Within DFT-r2SCAN, Cu$_{3}$N (tricopper nitride) in No. 221 ([001]–[110] shear strain: +5.4%) is found to have a strain-induced change in total energy of 2.507 meV per atom and a shear component of the stress tensor of 1.098 GPa.
Cr$_{2}$Mn in No. 12 ((010) plane strained biaxially by +3%, remaining dimensions unchanged) was studied in MEAM (force field), where its strain-induced change in total energy equals 22.78 meV per atom and its mean in-plane stress σ$_{∥}$ (positive = tensile) equals 9.226 GPa.
Within PET-OMAD-S (machine-learned potential), MgCdZn$_{2}$S$_{4}$ in No. 121 (under biaxial strain of +0.75% in the (001) plane) is found to have a strain-induced change in total energy of 0.493 meV per atom and a mean in-plane stress σ$_{∥}$ (positive = tensile) of 0.493 GPa.
Within r²SCAN+rVV10, a sheet of SnSeTe (+3% biaxial strain in its plane) is found to have a strain-induced change in total energy of 13.36 meV per atom and a mean normal membrane stress (tension positive) of 3.285 N/m.
Within MACE-MPA-0 (machine-learned potential), Sc$_{4}$Ni$_{6}$SiGe in No. 164 (uniaxial strain ε = +0.8% along [11-20]) is found to have a strain-induced change in total energy of 0.503 meV per atom and a uniaxial stress (+ tensile, − compressive) of 1.417 GPa.
MnGaGe in No. 129 (under biaxial strain of +2.4% in the (001) plane) was studied in DFT-PBEsol, where its strain-induced change in total energy equals 12.84 meV per atom and its mean in-plane stress σ$_{∥}$ (positive = tensile) equals 5.547 GPa.
V$_{3}$Ru$_{2}$ in No. 123 (under biaxial strain of +1% in the (110) plane) was studied in DFT-PBEsol (remark: doubtful), where its strain-induced change in total energy equals 3.270 meV per atom.
Within SevenNet-0 (machine-learned potential), Co$_{2}$Ag$_{2}$Ir$_{3}$ in No. 8 (under biaxial strain of +0.8% in the (001) plane) (remark: doubtful: it relaxed to a cell whose proportions differ from the given one's by over 8%) is found to have a strain-induced change in total energy of 0.498 meV per atom and a mean in-plane stress σ$_{∥}$ (positive = tensile) of 0.647 GPa.